DFT results

When ZnSnS2 (P4mm, No. 99) is calculated with rev-vdW-DF2, the mean Fermi velocity is 4.321 10⁵ m/s.